DFT results

1. BaHfBi2 (R-3m): r2SCAN+rVV10 Hf NQCC (absolute value) 411 MHz, maximum hafnium nuclear quadrupole resonance (NQR) frequency 88.1 MHz, EFG V<sub>zz</sub> (Bi) -6.83 ×10²¹ V/m², bismuth electric field gradient (EFG) asymmetry parameter 0.00, Bi NQCC (absolute value) 69.7 MHz, maximum bismuth nuclear quadrupole resonance (NQR) frequency 11.6 MHz
2. Cs<sub>2</sub>IrF<sub>7</sub> (C2/c): r²SCAN EFG V<sub>zz</sub> (Cs) 6.10 ×10²¹ V/m², cesium electric field gradient (EFG) asymmetry parameter 0.53, Cs NQCC (absolute value) 0.506 MHz, maximum cesium nuclear quadrupole resonance (NQR) frequency 0.105 MHz
3. VW<sub>2</sub>Pt<sub>8</sub> (C2/m): r²SCAN total DOS at the Fermi energy calculated with SOC 0.83 per eV per atom, cohesive energy including spin-orbit coupling 5.86 eV per atom
4. Sr<sub>2</sub>GaBi<sub>5</sub> (I4mm): r2SCAN+rVV10 ρ × λ (worst axis) 22.4 ×10⁻¹⁶ Ω m²
5. TaPt<sub>3</sub> (P2<sub>1</sub>/m): r²SCAN orbital-resolved DOS at E<sub>F</sub> for Ta 5d (eV⁻¹ per Ta atom) 0.48, orbital-resolved DOS at E<sub>F</sub> for Pt 5d (eV⁻¹ per Pt atom) 0.19
6. Y3Pd8Cu (R3m): r²SCAN atomic volume 18.0 Å3/atom
7. Zr<sub>4</sub>GaGe (P4/mcc): r²SCAN ρ × λ (worst axis) 17.1 ×10⁻¹⁶ Ω m²
8. Ge<sub>14</sub>Si<sub>15</sub>P<sub>3</sub> (P1): r²SCAN first-neighbor distance r(Si–P) 2.26 Å, nearest-neighbour Si–Si distance 2.34 Å, first-neighbor distance r(Ge–P) 2.37 Å, first-neighbor distance r(Ge–Si) 2.37 Å
9. C28H32Br2CuN8O2 (P-1): r2SCAN+rVV10 atomic volume 9.7 Å3/atom
10. BaSr3Pu2N6 (C2/m): r²SCAN b-axis hole mass m<sub>h</sub>,b 3.2 m0, hole effective mass m<sub>h</sub>* normal to the (001) plane 3.6 m0, hole effective mass along the a axis 6.9 m0
11. C<sub>18</sub>H<sub>13</sub>Br<sub>2</sub>Cl (C2): r2SCAN+rVV10 per-atom electron population of the occupied C(2p) states 3.1, per-atom electron population of the occupied H(1s) states 0.7, occupied H 1s band center relative to the valence band maximum -5.72 eV, per-atom electron population of the occupied Br(4p) states 5.2, occupied Br 4p band center relative to the valence band maximum -2.08 eV, per-atom electron population of the occupied Cl(3p) states 5.1
12. Ba<sub>2</sub>PtAuN (P4/mmm): r2SCAN+rVV10 width of the hyperbolic frequency range 0.41 eV, average imaginary part of the interband relative permittivity (800–2500 nm) 17